DFT results

Compound  Space group  Functional  Result
Pt5PdHf2  Pbam  r²SCAN  closest Hf–Pt contact distance 2.82 Å; closest Pd–Pt contact distance 2.82 Å; first-neighbor distance r(Pt–Pt) 2.83 Å
CaRu2Sb2  I4/mmm  r²SCAN  closest Ru–Sb contact distance 2.56 Å; closest Ca–Sb contact distance 3.46 Å
AuLa4O7  C2/m  r²SCAN  closest Au–O contact distance 2.07 Å; closest La–O contact distance 2.30 Å
Ac4Si2Cl3  P-3m1  r²SCAN+rVV10  closest Ac–Cl contact distance 3.07 Å; closest Ac–Si contact distance 3.11 Å
PtPTe  Pbcn  r²SCAN+rVV10  first-neighbor distance r(P–P) 2.21 Å; closest Pt–P contact distance 2.31 Å; closest P–Te contact distance 2.51 Å
Pd4Ni3Fe  C2/m  r²SCAN  closest Ni–Pd contact distance 2.61 Å; closest Fe–Pd contact distance 2.62 Å
ScTb2Na3Te6  C2/m  r²SCAN+rVV10  closest Sc–Te contact distance 2.97 Å; closest Tb–Te contact distance 3.07 Å; closest Na–Te contact distance 3.17 Å
RuMgLa4  F-43m  r²SCAN  closest La–Ru contact distance 2.85 Å; first-neighbor distance r(Mg–Mg) 3.14 Å; closest La–Mg contact distance 3.50 Å
NpCuLi2S4  P2/m  r²SCAN  closest Cu–S contact distance 2.36 Å; closest Li–S contact distance 2.50 Å; closest Np–S contact distance 2.57 Å
Mn4Pt15Ga  P4/mmm  r²SCAN  closest Mn–Pt contact distance 2.76 Å; closest Pt–Ga contact distance 2.76 Å; first-neighbor distance r(Pt–Pt) 2.76 Å
InAg2Ba4  R-3m  r²SCAN  closest Ba–In contact distance 3.53 Å; closest Ba–Ag contact distance 3.54 Å
Y3CuAl3Si2  P-62m  r²SCAN  closest Cu–Al contact distance 2.64 Å; closest Al–Si contact distance 2.71 Å; closest Y–Cu contact distance 2.80 Å